Compound & Space group & Method & Result \\
\hline
Ta2Nb4FeIr & Pm & BLYP & calculated band gap 0.0 eV \\
Ti$_{3}$CoPt$_{2}$Si$_{3}$ & P3m1 & DFT-r2SCAN & unit-cell parameter a 3.998 Å; cell length c 10.60 Å; ρ$_{calc}$ 7.661 g/cm3; mean nearest-neighbor separation 2.463 Å \\